First-principles data

- (NO2)BrF6 (nitryl hexafluorobromate) [R-3, no. 148]: the Bethe-Salpeter equation for an X-ray absorption spectrum (on r²SCAN's bands) N K-edge XANES first-peak cross section (BSE) 15.385 Mb
- (NO2)BF4 [R3m, no. 160]: the Bethe-Salpeter equation for an X-ray absorption spectrum (on r²SCAN's bands) N K-edge XANES first-peak cross section (BSE) 15.59 Mb
- (HF)3(NF3) [P21]: the Bethe-Salpeter equation for an X-ray absorption spectrum (on r²SCAN's bands) N K-edge XANES first-peak cross section (BSE) 25.259 Mb
- (NO2)H3F4 [P1, no. 1]: the Bethe-Salpeter equation for an X-ray absorption spectrum (on r²SCAN's bands) N K-edge XANES first-peak cross section (BSE) 15.399 Mb
- (NF3)(CF4) [R3m, no. 160]: the Bethe-Salpeter equation for an X-ray absorption spectrum (on r²SCAN's bands) N K-edge XANES first-peak cross section (BSE) 26.16 Mb
- (NO)(PF6) (nitrosonium hexafluorophosphate) [R3, no. 146]: the Bethe-Salpeter equation for an X-ray absorption spectrum (on r²SCAN's bands) N K-edge XANES first-peak cross section (BSE) 17.412 Mb
- NH4F (ammonium fluoride) [P63mc, no. 186]: the Bethe-Salpeter equation for an X-ray absorption spectrum (on r²SCAN's bands) N K-edge XANES first-peak cross section (BSE) 5.350 Mb
- NH3F [R-3m, no. 166]: the Bethe-Salpeter equation for an X-ray absorption spectrum (on r²SCAN's bands) N K-edge XANES first-peak cross section (BSE) 5.555 Mb
- (NF4)(BF4) (tetrafluoroammonium tetrafluoroborate) [P-43m, no. 215]: the Bethe-Salpeter equation for an X-ray absorption spectrum (on r²SCAN's bands) N K-edge XANES first-peak cross section (BSE) 29.945 Mb
- (HF)(NF3) [P21, no. 4]: the Bethe-Salpeter equation for an X-ray absorption spectrum (on r²SCAN's bands) N K-edge XANES first-peak cross section (BSE) 25.255 Mb
- (HF)4(NF3) [P1, no. 1]: the Bethe-Salpeter equation for an X-ray absorption spectrum (on r²SCAN's bands) N K-edge XANES first-peak cross section (BSE) 25.602 Mb
- (HF)4(NO2F) [P1, no. 1]: the Bethe-Salpeter equation for an X-ray absorption spectrum (on r²SCAN's bands) N K-edge XANES first-peak cross section (BSE) 7.668 Mb
- HNO3 [Cmc21, no. 36]: the Bethe-Salpeter equation for an X-ray absorption spectrum (on r²SCAN's bands) N K-edge XANES first-peak cross section (BSE) 7.287 Mb
- HCN (hydrogen cyanide) [Imm2, no. 44]: the Bethe-Salpeter equation for an X-ray absorption spectrum (on r²SCAN's bands) N K-edge XANES first-peak cross section (BSE) 10.543 Mb
- CNOF5 [Cm]: the Bethe-Salpeter equation for an X-ray absorption spectrum (on r²SCAN's bands) N K-edge XANES first-peak cross section (BSE) 8.251 Mb